First-principles data

| formula | symmetry | system | theory | remark | result | experiment |
|---|---|---|---|---|---|---|
| KBeSb | #194 | - | LAK | - | hole mass (harmonic mean over directions) 0.290 m_e | - |
| pyrite-type platinum diantimonide | - | - | DFT (PBEsol) | - | density 10.81 g/cm³; mean distance to the nearest neighbour 2.676 Å; lattice constant a 6.459 Å; mean distance from the Sb site to its 4 nearest neighbours 2.711 Å | density 10.91 g/cm³ (geversite, pyrite type), a = 6.43 Å (300 K) |
| MgSc2V2Cd | #65 | - | DFT (PBE) | - | volume 19.5 Å³/atom | - |
| ZrPI | - | 2D sheet, ε_biax = +3% in plane | PET-MAD-S 1.6 (machine-learned potential) | - | lowest optical phonon at the zone centre (negative if imaginary) 79.07 cm⁻¹ | - |
| zinc orthotellurate | #146 | - | DFT (PBEsol) | - | mean electron effective mass 0.22 m_e | - |
| K3Re2OBr10 | #139 | - | DFT (PBEsol) | doubtful: the average over energy may be far from the value at the Fermi level itself, and can even change the other way | density of states within about 0.4 eV of the Fermi level 0.335 states/eV per atom; spin polarisation near the Fermi level -38.62 % | - |
| BaCa3Al2Nb2O12 | #107 | - | DFT (PBEsol) | - | volume 11.8 Å³/atom | - |
| Al3Ti3C4 | #156 | - | DFT (PBEsol) | - | formation energy -0.23 eV/atom | - |
| Fe3SSe2 | P63/mmc | - | DFT (PBE) | - | density 6.445 g/cm³; mean distance to the nearest neighbour 2.427 Å; lattice constant a 3.722 Å; lattice constant c 15.36 Å | - |
| Ag2Cu2OS | #35 | - | DFT (PBE) | - | formation energy -0.20 eV/atom | - |
| Zn3GeSSe2Te | #6 | - | DFT (PBE) | - | mean electron effective mass 0.31 m_e | - |
| ZrWO5 | #107 | under an applied pressure of 10 GPa | DFT (PBEsol) | - | volume 17.3 Å³/atom | - |
| PdNiGe2 | #11 | (001)-plane biaxial strain: +1% | DFT (PBEsol) | - | volume 14.6 Å³/atom | - |
| K4ZnAsP | #160 | +3% axial strain in the [11-20] direction | DFT (PBEsol) | - | mean electron effective mass 0.25 m_e | - |
| CoPt2Ni | P3m1 | - | LAK | - | net magnetic moment 0.89 μB/atom | - |
| BeHg3O4 | #121 | - | PET-OMat-S (machine-learned potential) | without LO-TO splitting | highest zone-center phonon frequency 626 cm-1 | - |
| Sc2ZnPb | #123 | +1.5% axial strain in the [100] direction | DFT (PBEsol) | - | volume 20.6 Å³/atom | - |
| alpha2-Ti3Ga | - | +4.5% shear deformation between [11-20] and [0001] | DFT (PBEsol) | - | energy relative to the unstrained cell 5.965 meV/atom; shear stress 2.713 GPa | - |
| YScAl2N4 | #25 | - | DFT-LDA | - | mean electron effective mass 0.33 m_e | - |
| TaPbSe2 | P-6m2 | at 1 GPa | DFT (PBE) | - | density of states within about 0.2 eV of the Fermi level 0.431 states/eV per atom; mean Fermi velocity 4.943 10⁵ m/s | - |
| lithium nitride | #191 | -1% axial strain in the [0001] direction | HSE06@PBE | - | calculated band gap 2.13 eV | unstrained Li3N (P6/mmm): band gap 2.2 eV (300 K) |
| cadmium telluride | #139 | - | SCAN | - | calculated band gap 0.00 eV | CdTe (phase not stated): band gap 1.5 eV (rounded value) |
| Zr4S3Se5 | P3m1 | - | DFT (PBEsol) | doubtful: it includes the strain energy of another functional's geometry | formation energy -1.44 eV/atom | - |
| CaCr2Si2O8 | #165 | - | PBE+U | - | largest spin moment on one atom 2.880 μB | - |